surface reaction IrI2_ads → IrI_ads + I_ads on IrAl(110), Al/Ir termination | rev-vdW-DF2 | iridium-iodine distance in the activated complex (bond being broken) 3.33 Å | transition-state imaginary-mode wavenumber with immobile slab atoms, sign dropped 22 cm⁻¹ | net Bader charge of the adsorbate at the transition state -1.41 e | ΔZPE‡ (forward) -0.01 eV
polar orthorhombic ZrO2 (space group 29) with cation-site Sc at 6.25% and compensating O vacancies on 1.56% of the O sublattice, biaxially strained (+3%) (001) film, one Zr30Sc2O63 special quasi-random supercell, monodomain state, direction 1 the long axis and direction 3 the polar axis, with P measured from fluorite | DFT (PBEsol) (remark: not checked against measurements) | elastic constant C11 162 GPa | elastic constant C22 314 GPa | elastic constant C33 313 GPa | elastic constant C23 94 GPa | elastic constant C13 49 GPa | elastic constant C12 30 GPa
bare TiN(100) surface, reaction RuO4 → RuO3* + O* (dissociative adsorption), 1.16 nm² surface cell | r2SCAN+rVV10 (remark: not checked against measurements) | reaction energy ΔE, separated reactants → product, at the most favorable site found -7.96 eV
gaseous MnI(CO), name: carbonyliodomanganese | ωB97X-D3(BJ) | ZPE correction 0.219 eV | harmonic wavenumber of the lowest-frequency vibration 46 cm⁻¹ | max. harmonic vib. freq. 2085 cm⁻¹
HF2⁻-mediated Si–N bond scission in the SiCN model cluster Si(CH3)3-NHSiH3 in water, plus 3 explicit H2O, etchant conc. 1 M, proceeding associatively | ωB97M-V/SMD//B3LYP-D4 (remark: this method missed its lab check; in ωB97M-V/SMD it lies below a neighboring minimum, so is no barrier from that side) | relative free energy of TS2 at 25 °C (Si-N cleavage, separated reactants taken as zero) 41.8 kJ/mol
gas-phase reaction AlCl2(Me-amd) → AlCl2 + Me-amd, Me-amd: N,N'-dimethylacetamidinato | ωB97M-V//PBE0-D3(BJ) (remark: not checked against measurements) | reaction enthalpy for bond cleavage at 298 K 521.0 kJ/mol | reaction Gibbs free energy at 298 K and 1 bar 466 kJ/mol | reaction Gibbs free energy at 500 K and 1 bar 425 kJ/mol | reaction Gibbs free energy at 700 K and 1 bar 384 kJ/mol
gaseous SiMe2(OEt)⁺, singlet, cation of: ethoxodimethylsilicon | ωB97X-D3(BJ) | ZPE correction 3.961 eV
HCN* → CN* + H* on the Ni/Si-terminated NiSi(010) surface (lattice parameters b < a < c) | rev-vdW-DF2 (remark: this method missed its lab check; the surface itself rearranges) | activation energy from the adsorbed reactant 1.20 eV | energy of the activated complex relative to the reactant in the gas phase -0.58 eV
aqueous [Co(C2H7O7P2)(H2O)4]⁺, octahedral, quartet, ligand bound by 2 phosphoryl O, protonated at alcohol O and phosphoryl O ×3; ligand, in any protonation state: 1-hydroxyethane-1,1-diphosphonate | B3LYP-D4/C-PCM with no outer waters | shortest bond length from Co to the ligand's phosphoryl O 2.077 Å | longest bond length from Co to the ligand's phosphoryl O 2.133 Å | shortest cobalt–water bond length 2.107 Å | longest Co–O(aqua) distance 2.211 Å
2×1-reconstructed Si0.5Ge0.5(100) surface, one Cl per dimer atom, etch step (*Ge)(*Si)SiCl2 + HCl(g) → (*Si)SiCl3 + *GeH (HCl breaking the Si-Ge back bond; once the site has reacted with 1 HCl), 1.22 nm² surface cell | HSE06-D3(BJ)//r2SCAN+rVV10 (remark: not checked against measurements; includes the strain of a crowded layer; one random arrangement of the alloy) | energy of adsorption before the reaction step (negative if bound) -0.19 eV | ΔE_rxn (separated reactants → product, most favourable site found) -0.25 eV
gas-phase dissociative ionization e⁻ + GeMe3(NEtMe) → GeMe3 + NEtMe⁺ (rearranged) + 2 e⁻ | PBE0-D3(BJ)//ωB97X-D3(BJ) (remark: not checked against measurements) | thermodynamic threshold (T = 0 K) 8.31 eV
amorphous Ga2O3, O atom (bonded to 3 Ga at 1.83 to 2.11 Å), defect-free, quenched sample 4 | r2SCAN with semicore states (remark: such values missed their lab check; a learned potential made the glass) | nuclear quadrupole coupling constant C_Q of ¹⁷O 5.20 MHz
a-Ta2O5 slab with 4.7 surface OH per nm², reaction O-H* + HfCl4 → O-HfCl3* + HCl at a full inhibitor layer of butanethiol (bound by BuSH + OH* → C4H9S* + H2O; 3.1 per nm²), less one molecule per cell,, 10 Pa gas pressure, 1.27 nm² cell | transition-state theory on HSE06-D3(BJ)//r2SCAN+rVV10 (remark: not checked against measurements; an unconfirmed saddle; one patch of a glass that a learned potential made; the separated products may be too high; the slab has a lower form; with estimated vibrations) | log10 of the net rate per site in s⁻¹ at 150 °C, for this reaction in the absence of competing ones 2.6 | log10 of the net rate per site in s⁻¹ at 250 °C, for this reaction in the absence of competing ones 4.0 | log10 of the net rate per site in s⁻¹ at 350 °C, for this reaction in the absence of competing ones 4.1
Ga in place of one Si atom 3.0 Å below the Co/Si-terminated CoSi(100) surface | BEEF-vdW on rescaled rev-vdW-DF2 geometries (remark: the same calculation in rev-vdW-DF2 missed its lab check on pure metals; the clean slab may be magnetic) | substitutional incorporation energy (Ga source: gaseous GaH3 minus 3/2 H2, Si sink: crystalline Si) -0.55 eV
reaction Ni(CH2CHCH2)Cp(g) + 2 SiH3N(CH3)2(g) → NiSi2(s) + 2 CH3NCH2(g) + 4 C2H2(g) + 5 H2(g) | optB88-vdW//rev-vdW-DF2 (remark: this method missed its lab check, putting depositions too far uphill) | electronic reaction energy ΔE_r 9.75 eV | free energy of reaction, ΔG_r, at 200 °C and a partial pressure of 1 bar for each gas 3.52 eV | free energy of reaction, ΔG_r, at 300 °C and a partial pressure of 1 bar for each gas 2.42 eV | free energy of reaction, ΔG_r, at 400 °C and a partial pressure of 1 bar for each gas 1.31 eV
rutile TiO2 with 2 La for Ti and 1 W for Ti in 8 formula units, lowest arrangement found, stress-free, space group P1, the ideal rutile cell's axes a ≤ b, single domain at 0 K and fixed strain | r2SCAN+rVV10 with PBEsol's Born charges and ε∞ (remark: this method missed its lab check; the rutile cell is partly reconstructed; undoped rutile TiO2 comes out much too soft) | lowest principal static dielectric constant 15.2 | intermediate principal static dielectric constant 21.4 | static dielectric constant ε_s (largest principal component) 44.3
antipolar orthorhombic (Pbca) Hf0.5Zr0.5O2 doped with 3.12 cat.% Ge, zero pressure, one Zr16Hf15GeO64 SQS | r2SCAN+rVV10 | effective coordination number around O 3.4 | average bond length of O 2.131 Å
amorphous Ga-Zn oxide (Ga:Zn = 2:1), O atom (bonded to 3 Ga; 3.14 Å from the defect) at interstitial H (charge +1; as a hydroxyl; nearest metals Ga at 2.2 Å, Ga at 2.3 Å, Ga at 2.6 Å, Ga at 2.8 Å and Ga at 3.4 Å) | r2SCAN meta-GGA (remark: such values missed their lab check; a learned potential made the glass) | nuclear quadrupole coupling constant C_Q of ¹⁷O 4.29 MHz | quadrupole asymmetry parameter η 0.38
CH2C* → CH2* + C* on the Ni-terminated δ-Ni2Si(100) surface (b < a < c) | rev-vdW-DF2 (remark: this method missed its lab check) | activation energy from the adsorbed reactant 1.62 eV
reaction Ru(C6H6)(chd)(g) + Al(CH3)3(g) + 3/14 H2(g) → RuAl(s) + chd(g) + 8/7 C6H6(g) + 15/7 CH4(g), chd: 1,3-cyclohexadiene | ωB97M-V with measured sublimation enthalpies and rev-vdW-DF2's formation energy of the solid (remark: this method missed its lab check) | Δ_rH(298 K) -3.28 eV
porous organosilicate glass (SiCOH) with a CH3:Si ratio of 2:3 (Si27C18O45H54 model), reaction Si-CH3 + HCl → Si-Cl + CH4 of one molecule with one Si-CH3 bond, pre-reaction complex at one representative 1.84 Å Si–C bond, attacked Si coordinated by 3 O and 1 C, leaving C by 3 H and 1 Si at 111°, 111° and 112° to that bond | r2SCAN+rVV10 (remark: the glass is a bond-switching model) | interatomic distance from the attacked Si center to the leaving-group C 1.84 Å | Si(attacked)–Cl(molecule) distance 4.72 Å | Cl–H distance (Cl from the molecule, H the transferred atom) 1.30 Å | distance of the transferred hydrogen atom from the leaving carbon atom 3.72 Å
gas-phase silylation reaction IrCl3 + SiH4 → Ir(SiH3)Cl2 + HCl | ωB97X-D3(BJ) | molar reaction entropy Δ_rS at T = 298 K and p = 1 bar 9.2 J/(mol K) | zero-point energy correction to the reaction enthalpy -0.5 kJ/mol
aqueous-phase ligand exchange [Zn(H2O)6]²⁺ + HPO4²⁻ → [Zn(HPO4)(H2O)5] + H2O, ligand, in any protonation state: phosphate | r2SCAN-D4/SMD//B3LYP-D4 with 12 explicit outer waters (remark: the same calculation in ωB97M-V/SMD missed its lab check; the method's mean absolute error on like measurements is 1.9 log units) | log stability constant (log₁₀ K) at 25 °C 5.4
F on O's site in amorphous In-Ga-Zn oxide (In:Ga:Zn = 1:3:2), at an O site originally bonded to Ga at 1.84 Å, Zn at 1.88 Å, In at 2.22 Å, Fermi level at the conduction band minimum, against ½F2 and ½O2 | r2SCAN meta-GGA (remark: a learned potential made the glass; not checked against measurements; one site in one model) | formation energy at charge +1 -0.72 eV | formation energy at charge -1 0.55 eV